First-principles data

gas-phase reaction HfCpMe3 → HfCpMe2 + Me by r²SCAN-D4//PBE0-D3(BJ) (remark: not checked against measurements) → bond dissociation enthalpy at 298 K 307.8 kJ/mol